{"formula": "MoWS4", "case": "2D sheet, biaxial strain ε_∥ = -1.5%", "xc": "GFN1-xTB (tight binding)", "theoretical direct band gap [eV]": 1.980}
{"formula": "CdRbBr3", "sg": "Pm-3m, No. 221", "xc": "PBE+D3(BJ)", "mean atomic volume [Å^3/atom]": 33.3}
{"formula": "PbSiC2", "sg": "R3m", "case": "-3% biaxial strain in the (0001) plane, other dimensions held", "xc": "PBE0@PBE", "theoretical E_gap [eV]": 1.74}
{"formula": "Al6NbTa", "sg": "Cmmm, No. 65", "case": "-2.25% (010) biaxial strain", "xc": "DFT-PBE", "DOS within ~0.2 eV of E_F [states/eV per atom]": 0.134}
{"formula": "GaAlNP", "sg": "Cm", "case": "-2% biaxial strain in the (010) plane", "xc": "DFT-PBEsol", "mean atomic volume [Å^3/atom]": 14.6}
{"formula": "CrFeO3", "sg": "R32, No. 155", "xc": "DFT-PBE", "lattice parameter a [Å]": 5.011, "unit-cell edge length c [Å]": 13.68, "mass density [g/cc]": 5.219, "average distance from each atom to its closest neighbor [Å]": 1.950, "measured": "CrFeO3 (R-3c): density = 5 g/cm³"}
{"formula": "VNbTa2Ti2C6", "sg": "Amm2, No. 38", "case": "-4.5% [001] uniaxial strain", "xc": "DFT (r2SCAN)", "lattice parameter a [Å]": 4.421, "unit-cell parameter b [Å]": 4.432, "unit-cell edge length c [Å]": 12.55, "mass density [g/cc]": 9.095, "average distance from each atom to its closest neighbor [Å]": 2.057, "smallest first-neighbour distance of tantalum [Å]": 2.084}
{"formula": "h-BN", "sg": "P63/mmc", "case": "at 1.5 GPa", "xc": "rev-vdW-DF2", "effective mass of electrons [m_e]": 0.47}
{"formula": "TlLa3", "sg": "Pm-3m, No. 221", "case": "+0.5% (001) biaxial strain", "xc": "LDA+SOC", "DOS within ~0.2 eV of E_F [states/eV per atom]": 1.364}
{"formula": "Zn2SSe", "sg": "R-3m", "xc": "DFT-PBEsol", "remark": "without LO-TO splitting", "top zone-centre optical mode [cm^-1]": 236}
{"formula": "TiSi2O6", "sg": "C222", "case": "at 3 GPa", "xc": "PET-MAD-S 1.6 (machine-learned potential)", "mean atomic volume [Å^3/atom]": 15.2}
{"formula": "AlLaBaO4", "sg": "I4mm, No. 107", "xc": "DFT (r2SCAN)", "wavenumber of the lowest-lying optical phonon at the Brillouin zone centre (negative if imaginary) [cm^-1]": 106.2}
{"formula": "Ge3Si3N8", "sg": "R3, No. 146", "xc": "revTPSS", "theoretical direct band gap [eV]": 3.410}
{"formula": "Heusler InAg2Li", "xc": "DFT-PBEsol", "remark": "without LO-TO splitting", "top zone-centre optical mode [cm^-1]": 305}
{"formula": "Pt4Pd", "sg": "R-3m", "case": "+1.6% biaxial strain in the (0001) plane", "xc": "SCAN", "DOS within ~0.2 eV of E_F [states/eV per atom]": 1.709}
{"formula": "SiWO5", "sg": "Pm, No. 6", "case": "+0.5% (001) biaxial strain", "xc": "GLLB-SC", "remark": "doubtful", "harmonic mean of the directional hole effective masses [m_e]": 5.187}
{"formula": "CsInP2S6", "sg": "Imm2", "xc": "GW (G0W0 from PBE)", "theoretical direct band gap [eV]": 3.025}
{"formula": "ZnCd6SeTe6", "sg": "Cm, No. 8", "xc": "PET-OMAD-S (machine-learned potential)", "remark": "without LO-TO splitting", "top zone-centre optical mode [cm^-1]": 180}
{"formula": "SnIn5", "sg": "R32, No. 155", "xc": "DFT-PBE", "mass density [g/cc]": 6.905, "average distance from each atom to its closest neighbor [Å]": 3.338, "lattice parameter a [Å]": 5.959, "unit-cell edge length c [Å]": 16.25, "In-site bond length averaged over the 12 nearest neighbours [Å]": 3.400}
{"formula": "CrVO3", "sg": "R32, No. 155", "xc": "DFT-PBE", "remark": "not the ground state", "mass density [g/cc]": 5.046, "average distance from each atom to its closest neighbor [Å]": 1.988, "lattice parameter a [Å]": 5.039, "unit-cell edge length c [Å]": 13.56, "V-site bond length averaged over the 6 nearest neighbours [Å]": 2.021}
{"formula": "Sb2S", "sg": "Cmce, No. 64", "case": "6 GPa", "xc": "DFT-PBEsol", "lattice parameter a [Å]": 3.661, "unit-cell parameter b [Å]": 13.43, "unit-cell edge length c [Å]": 10.84, "mass density [g/cc]": 6.866, "average distance from each atom to its closest neighbor [Å]": 2.650}
{"formula": "Os2CsO6", "sg": "Fd-3m, No. 227", "case": "+1.5% (001) biaxial strain", "xc": "DFT-PBE", "DOS within ~0.4 eV of E_F [states/eV per atom]": 0.641, "energy relative to the unstrained structure [meV per atom]": 5.292, "average in-plane stress (tensile positive) [GPa]": 3.675}
{"formula": "Sn2Cd2S3Te", "sg": "Pmmm, No. 47", "case": "4 GPa", "xc": "WC", "mean atomic volume [Å^3/atom]": 22.5}
{"formula": "Fe3Mn", "sg": "C2/m, No. 12", "xc": "DFT-PBE", "DOS within ~0.4 eV of E_F [states/eV per atom]": 1.157, "maximum site-projected spin moment [μB]": 1.863}
{"formula": "Al5Ga2AgGd2", "sg": "P4mm, No. 99", "xc": "PBE+U", "magnetic moment per atom [Bohr magnetons per atom]": 0.00}
{"formula": "LuTaS2Se2", "case": "sheet, +1% biaxial strain in its plane", "xc": "rSCAN", "remark": "doubtful", "EA [eV]": 5.87}
{"formula": "PaNa3F8", "sg": "I4/mmm, No. 139", "case": "-1.2% [001] uniaxial strain", "xc": "DFT-PBEsol", "remark": "doubtful: two programs disagree under PBEsol", "harmonic mean of the directional hole effective masses [m_e]": 3.204}
{"formula": "InAlSe2Te", "sg": "Cm", "case": "-0.75% uniaxial strain along [100]", "xc": "PBE+D3(BJ)", "DOS within ~0.2 eV of E_F [states/eV per atom]": 0.149, "energy relative to the unstrained structure [meV per atom]": 0.276, "longitudinal stress in uniaxial tension (+) or compression (−) [GPa]": -0.419}
{"formula": "Al3Ga3P5Sb", "sg": "P3m1, No. 156", "xc": "PET-OMat-S (machine-learned potential)", "remark": "without LO-TO splitting", "top zone-centre optical mode [cm^-1]": 438}
{"formula": "OsHgSr2O6", "sg": "Fm-3m, No. 225", "xc": "DFT-PBE", "magnetic moment per atom [Bohr magnetons per atom]": 0.20}
{"formula": "Bi2Te2S", "case": "2D sheet", "xc": "DFT (r2SCAN)", "EA [eV]": 4.52}
{"formula": "Mn2Co4GaSi", "sg": "R-3m", "xc": "DFT-PBE", "remark": "doubtful: it includes the strain energy of another functional's geometry", "E_f [eV atom⁻¹]": -0.35}